{"formula": "MgBe₃O₄", "sg": "No. 31", "xc": "HSE06 hybrid DFT", "ΔEf [eV/atom]": -2.78}
{"formula": "KTiCd₅", "sg": "No. 2", "xc": "r2SCAN meta-GGA", "ΔEf [eV/atom]": -0.04}
{"formula": "MnNb₂S₄", "sg": "No. 164", "xc": "r²SCAN+rVV10", "ΔEf [eV/atom]": -1.21}
{"formula": "MnFe₂Pd", "sg": "No. 194", "xc": "r2SCAN meta-GGA", "ΔEf [eV/atom]": 0.07}